Simulation summary

formula & symmetry & theory & remark & relative area of the {001} form in the equilibrium morphology [%] \\
\hline
tetragonal Cu₂LiPSe₄ & #121 & r²SCAN+rVV10 & with most of the surface rearranged & 4.9 \\
KAgSn3 & I4mm & r²SCAN+rVV10 & - & 5.5 \\
tetragonal CrNb₂Ti₈Sb₅ & #97 & DFT (r2SCAN) & - & 4.4 \\
CuAu-ordered Ga2AsP & P-4m2 & r²SCAN+rVV10 & - & 0.0 \\